With r2SCAN molecular dynamics, we obtain for the recoil ejection of N from the surface of surface obtained by adding 3.6 N atoms per nm² to bare Mo(110) (7.295 eV N recoil perpendicular to and away from the surface, outermost site, 3 N–Mo surface bonds, cell area 0.84 nm², 0 K, one run) a rise of the N (at 5.59 fs) of 0.53 Å, a rise of the N (at 12.78 fs) of 1.06 Å, a rise of the N (at 24.02 fs) of 1.58 Å, a rise of the N (at 40.22 fs) of 2.07 Å and a rise of the N (at 59.87 fs) of 2.52 Å.